Calculated properties

YNi3Zn2 (P6/mmm) was studied in PBEsol, where its density of states within about 0.2 eV of the Fermi energy equals 0.484 states/eV per atom, its isotropic shear modulus μ (Hill approximation) equals 70.95 GPa, its Young's modulus (Voigt–Reuss–Hill average) equals 181.8 GPa, its C11 equals 220.8 GPa, its C12 equals 84.49 GPa and its C13 equals 92.64 GPa.